With MACE-MPA-0 (machine-learned potential), we obtain for Bi$_2$SO$_6$ in C2/c (remark: without LO-TO splitting) an ω$_{max}$(Γ) of 1047 1/cm.
Calculations on LiAuP$_2$ in C2/m with DFT-PBEsol (remark: without LO-TO splitting) yield an ω$_{max}$(Γ) of 486 1/cm.
With DFT-PBEsol, we obtain for PtAu$_8$ in I4/mmm (remark: without LO-TO splitting) an ω$_{max}$(Γ) of 140 1/cm.
With MACE-MPA-0 (machine-learned potential), we obtain for Ti$_8$Ta in I4/mmm (remark: doubtful: it relaxed to a cell whose proportions differ from the given one's by over 8%; without LO-TO splitting) an ω$_{max}$(Γ) of 178 1/cm.
Calculations on Ca$_2$Zn$_3$Al in Cm with MACE-MPA-0 (machine-learned potential) (remark: without LO-TO splitting) yield an ω$_{max}$(Γ) of 226 1/cm.
With MACE-MPA-0 (machine-learned potential), we obtain for La$_2$TaN$_3$O in Immm (remark: without LO-TO splitting) an ω$_{max}$(Γ) of 661 1/cm.
Calculations on Mg$_2$CdZnO$_4$ in P3m1 with MACE-MPA-0 (machine-learned potential) (remark: without LO-TO splitting) yield an ω$_{max}$(Γ) of 572 1/cm.
Calculations on SrMgPtGa$_2$ in Imm2 with DFT-PBEsol (remark: without LO-TO splitting) yield an ω$_{max}$(Γ) of 272 1/cm.